When the short-circuited Mo(110)/Pca2_1-Hf0.5Zr0.5O2(001)/Mo(110) heterostructure (8 cation planes thick, ordered alloy, bcc Mo strained to fit the film, abrupt single-domain model, polarization counted from cubic fluorite, with 1/6 O removed for each outermost cation at its top interface, at the bottom electrode) is calculated with PBEsol on r2SCAN+rVV10 geometries (remark: the same calculation in r2SCAN+rVV10 missed its lab check; includes any change in the interface's bonding), the change in the electron barrier on polarization switching (pointing away from the electrode minus toward it) is 0.05 eV.

We ran PBEsol ΔSCF on HSE06 geometries on an O atom (bonded to 1 Si at 1.59 Å and 1 Hf at 2.08 Å with an angle of 143°; 3.4 Å from the defect's centre; 1.0 Å into the amorphous HfO2 from the interface) at a Si dangling bond (backed by two Si and one O) with P in place of the Si (charge -2; 0.4 Å into the Si from the interface) in a stack of HfO2/Si(001) (remark: atoms' shifts narrowly missed their lab check; one small model of the interface; includes a wider rearrangement of the stack) and found that its core-level O 1s binding-energy shift (relative to the mean line inside the amorphous HfO2 without the defect) is -0.86 eV, its initial-state part of the O 1s shift (relative to the mean line inside the amorphous HfO2 without the defect) is -0.85 eV and its final-state (screening) part of the O 1s shift (relative to the mean line inside the amorphous HfO2 without the defect) is -0.01 eV.

When grain boundary diffusion of Ca along the Σ5 (210)[001] symmetric tilt grain boundary in fcc Rh is calculated with RPBE (remark: the same calculation in r2SCAN missed its lab check; may depend on the cell's width), the activation energy in the easiest direction minus the bulk's is -0.27 eV and the activation energy in the easiest direction minus the bulk's, plus the segregation energy is -2.19 eV.

When an O atom (bonded to 4 In; 2.98 Å from the defect) at interstitial H (charge -1; as a hydroxyl; nearest metals In at 2.6 Å, In at 2.6 Å, In at 2.7 Å, In at 2.7 Å and In at 3.1 Å) in amorphous indium gallium oxide with an atomic In:Ga ratio of 3:1 is calculated with r²SCAN (remark: not checked against measurements; a learned potential made the glass; metals trap two of the electrons, and in HSE06 such forms are almost never as stable as charge +1; includes a lasting rearrangement of the glass; without the cell's charged background, about 0.2 eV higher per unit of positive charge; with the core hole its sign may differ), the initial-state O 1s binding-energy shift (relative to its element's mean in the defect-free film) is 0.35 eV and the initial-state O 1s binding-energy shift (relative to the same atom without the defect) is 0.06 eV.